amorphous In-Ga oxide (In:Ga = 1:2), H atom (of a hydroxyl; nearest O at 0.998 and 1.75 Å; its O has Ga at 1.97 Å (which has 4 O), Ga at 1.98 Å (5 O), In at 2.42 Å (6 O)) at interstitial H (charge -1; as a hydroxyl; nearest metals Ga at 2.3 Å, Ga at 2.5 Å, Ga at 2.5 Å, Ga at 2.6 Å and In at 3.0 Å) | r2SCAN (remark: such values missed their lab check, which had only other elements; a learned potential made the glass; metals trap two of the electrons, and in HSE06 such forms are almost never as stable as charge +1; includes a lasting rearrangement of the glass) | ²H C_Q 0.198 MHz | η$_Q$ 0.08
amorphous La2Si2O7, reaction Si-O + HCl → Si-Cl + H-O of one molecule with one Si-O bond, at one 1.61 Å bond picked for a low transition state, with the attacked Si bonded to 4 O, and the leaving O to 1 Si and 2 La at angles of 99° and 109° to the bond, before the molecule comes | r2SCAN+rVV10 (remark: a learned potential made the glass) | attacked-Si Bader charge 3.21 e | net atomic charge of the leaving O from Bader analysis -1.52 e
SiH$_2$I$_2$* dissociation into SiH$_2$I* and I* on the Si-terminated (112) surface of tetragonal MoSi$_2$ with 8.1 preadsorbed Cl atoms per nm², 1.24 nm² surface supercell | RPBE//rev-vdW-DF2 (remark: not checked against measurements; the surface itself rearranges; the layer rearranges into a higher form than its reference, and a lower one may exist; the layer rearranges into a lower form than its reference; the layer has a lower arrangement that the search missed; may include a further rebuilding of the surface) | reaction energy with each species adsorbed separately 2.30 eV
α-cristobalite SiO2(101) with 4.9 single silanols per nm², surface O atom (bonded to Si, and to Mn of the adsorbate; 0.3 Å below the adsorbate-free surface's top heavy atom) beside the adsorbed product of the step O-Mn(EtCp)* + H2S → O-Mn(SH)* + EtCpH (earlier: Mn(EtCp)2 binds at O-H and loses EtCp as EtCpH), coverage 0.61 per nm² | r2SCAN on r2SCAN+rVV10 geometries (remark: the product may have lower forms) | O Bader charge (ground state) -1.52 e | Bader charge on O in the core-hole state, including the charge of the hole -0.85 e
dipolar dissociation (DD) channel e⁻ + Mn(NH2)(CO)3 → [NH2]⁻ + [Mn(CO)3]⁺ + e⁻ (gas phase) | r2SCAN-D4//ωB97X-D3(BJ) (remark: not checked against measurements) | thermochemical threshold E$_{th}$(0 K) 10.20 eV
isolated TiO$_2$(001) slab of 6 cation planes built from the α-PbO$_2$-like Pbcn phase, indexing cell 4.5 × 5.5 × 4.9 Å, surface cell 2×1, HF coverage per face: 2 per 50 Å² | one-shot HSE06 on r2SCAN+rVV10 orbitals and geometries (remark: this method missed its lab check; sensitive to the arrangement of H; the k-mesh can miss a band edge) | bulk-referenced ionization potential (average of the two surfaces) 8.68 eV
single Pt atom adsorbed on Rh(110) | transition-state theory on RPBE with PBEsol's prefactor (remark: the same calculation in r2SCAN+rVV10 missed its lab check on barriers; the prefactor is assumed, and may be tenfold off) | surface exchange rate per path for the adatom at 25 °C 0.0031 s⁻¹ | surface exchange rate per path for the adatom at 100 °C 2.8 s⁻¹ | surface exchange rate per path for the adatom at 250 °C 6400 s⁻¹ | surface exchange rate per path for the adatom at 400 °C 470000 s⁻¹
MgAl$_2$O$_4$ spinel, Co interstitial defect (Co$_\text{i}$) | DD-RSH-CAM | shortest Co–O bond length, q = +4 1.85 Å | shortest Co–O bond length, q = +3 1.82 Å | shortest Co–O bond length, q = +2 1.92 Å | shortest Co–O bond length, q = +1 1.99 Å | shortest Co–O bond length, q = 0 1.91 Å | shortest Co–O bond length, q = -1 1.99 Å
non-crystalline Al$_2$O$_3$ carrying 7.2 OH per nm² of surface, N atom (in a molecule with no bond to the surface; bonded to 3 Si) of intact adsorbed trisilylamine, at a coverage of 0.90/nm² | r2SCAN+rVV10 (remark: one small patch, and a learned potential made the glass; the surface is metastable, as it has a lower form) | N-Si bond length (min) 1.73 Å | d$_{max}$(N–Si) 1.74 Å | vertical offset Δz from the highest non-H atom of the pre-adsorption surface 0.7 Å
amorphous Ga-Zn oxide (Ga:Zn = 1:2), Zn atom (bonded to 4 O; 3.08 Å from the defect) at interstitial H (charge -1; as H on metal; nearest metals Zn at 1.7 Å, Ga at 1.7 Å, Ga at 2.7 Å, Zn at 2.8 Å and Zn at 3.1 Å) | LAK on r2SCAN geometries (remark: such values missed their lab check; a learned potential made the glass; usually not the lowest form at this charge) | ⁶⁷Zn quadrupolar coupling constant C_Q 26.0 MHz
Si(100)-(2×1), with one NH2 and one H on each dimer, and every NH2 on the same side of the row, band of the antisymmetric C-H stretch of CH3 bonded to N (the lower in wavenumber of 2 such; 3 modes per cell) at the reacting site after the step N-H* + Hf(NEtMe)4 → N-Hf(NEtMe)3* + HNEtMe, 1.2 nm² cell | rev-vdW-DF2 (remark: the product may have lower forms) | intensity-weighted band center in the harmonic approximation 2883 cm⁻¹
shorted thin-film capacitor of wurtzite-structured Zn$_{0.67}$Mg$_{0.33}$O(0001) with Ta-terminated TaC(111) as top and bottom electrodes, t = 8 cation planes, chain-ordered alloy with zigzag chains of the less abundant cation, B1 TaC lattice-matched to the film by strain, single domain, numbering starting at the interface P points away from | r2SCAN+rVV10 (remark: not checked against measurements; an interface reacted) | local density of states at the Fermi energy in cation plane 1 0.047 per eV per cation | local density of states at the Fermi energy in cation plane 2 0.0023 per eV per cation | local density of states at the Fermi energy in cation plane 3 0.00030 per eV per cation | local density of states at the Fermi energy in cation plane 4 9e-05 per eV per cation | local density of states at the Fermi energy in cation plane 5 0.00020 per eV per cation | local density of states at the Fermi energy in cation plane 6 0.00079 per eV per cation